First-principles data

Crystal  Space group  Theory  Result
caoxite (CaC2O4·3H2O)  -  r2SCAN+rVV10  hole mass m_h at 13 degrees from [01−1] 12 m0; hole mass m_h at 19 degrees from [011] 28 m0
Ba3AlSe4Cl  Pnma  r2SCAN+rVV10  effective hole mass parallel to b 0.75 m0; c-axis hole effective mass 1.3 m0; m*_h,a 4.4 m0
CaAgW2O8  P-1  r2SCAN meta-GGA  hole mass m_h at 7 degrees from [10−1] 0.33 m0; hole mass m_h at 7 degrees from [101] 1.8 m0; hole effective mass at 2° from the normal to the ac plane 10 m0
TlBrF  Pm  r2SCAN+rVV10  effective hole mass along a direction 4° from the a axis 0.45 m0; effective hole mass parallel to b 2.7 m0; hole effective mass at 4° from the c* axis 3.3 m0
CsAg2AuS2  C2/m  r2SCAN+rVV10  effective hole mass parallel to b 0.40 m0; [101] hole mass 0.51 m0; effective mass of holes at 26° to the c-axis 1.3 m0
Cs5H3I2  C2/m  r2SCAN+rVV10  effective hole mass parallel to b 3.3 m0; hole effective mass at 10 degrees from the direction perpendicular to the bc plane 5.4 m0; effective mass of holes at 10° to the c-axis 44 m0
Au2B2Se3S  C2  r2SCAN meta-GGA  hole effective mass at 15° from the c* axis 0.50 m0; effective hole mass parallel to b 0.72 m0; effective hole mass along a direction 15° from the a axis 1.1 m0
Mg3Hf2ZrN6  C2/m  r2SCAN meta-GGA  effective hole mass parallel to b 0.80 m0; m*_h,a 0.81 m0; effective mass of holes along c* 0.95 m0
Sr2CoSi2O7  P-421m  r2SCAN+U  ab-plane hole mass 14 m0
Na3BeAlSi2O8  P21212  r2SCAN meta-GGA  m*_h,a 3.4 m0; effective hole mass parallel to b 3.4 m0
LiSn(PO4)(OH)  P-1  r2SCAN meta-GGA  effective mass of holes at 6° to the b-axis 1.5 m0; hole mass m_h at 21 degrees from [10−1] 15 m0; hole effective mass at 13 degrees from the direction perpendicular to the bc plane 37 m0
CaB5O7F3  Cmc21  r2SCAN meta-GGA  c-axis hole effective mass 1.6 m0; m*_h,a 6.3 m0; effective hole mass parallel to b 11 m0
C6H8CdN10O4  C2/c  r2SCAN+rVV10  effective hole mass along a direction 4° from the a axis 6.6 m0; effective hole mass parallel to b 12 m0; hole effective mass at 4° from the c* axis 47 m0
TlRu(SO4)2  R-3  r2SCAN meta-GGA  ab-plane hole mass 10 m0
Li3Ni3FeO8  P-1  r2SCAN+U  hole mass m_h at 26 degrees from [10−1] 0.96 m0; effective mass of holes at 6° to the b-axis 2.2 m0; hole effective mass at 11° from the c* axis 4.0 m0
GeSb4Se7  P-3m1  r2SCAN+rVV10  ab-plane hole mass 0.22 m0; c-axis hole effective mass 0.29 m0